First-principles data

HSE predicts that MnHfW3O12 (manganese hafnium tungsten oxide) (space group R-3) has a magnetic moment of 0.00 μB/atom.

r²SCAN gives Pt2B (platinum boride) (space group P-3m1) a density of 16.85 g/cm³, an energy above competing phases of 101 meV/atom, a cohesive energy of 6.04 eV/atom and a states at Fermi level of 0.30 per eV per atom.

r²SCAN gives the (11-22) surface of Hf5Si3N (space group P63/mcm) a surface energy of 2.02 J/m2.

Experiment gives EuF2 (Fm-3m) a density of 6.5 g/cm³ (cubic). r²SCAN predicts that EuF2 (europium fluoride) (space group Fm-3m) has a density of 6.44 g/cm³, an energy above competing phases of -78 meV/atom and a cohesive energy of 5.40 eV/atom.

r²SCAN predicts that the (331) surface of K7Na (space group Fm-3m) has a surface energy of 0.14 J/m2.

r²SCAN gives the (101) surface of intermetallic La2NiBi (space group Pnma) (remark: on (101), C next to La, H to La and Ni) a barrier to splitting adsorbed CH4 in r2SCAN of 0.80 eV, a barrier to splitting gaseous CH4 in r2SCAN of 0.66 eV, an energy of CH4's fragments side by side in r2SCAN of -1.07 eV and a transition-state energy for splitting CH4 in r2SCAN of 0.66 eV.

r²SCAN predicts that Mn3Ga7 (space group C2/m) has a formation energy of -0.02 eV/atom.

r²SCAN predicts that intermetallic Ru2PtSn6 (space group P-3m1) has a volume of 21.7 Å³/atom.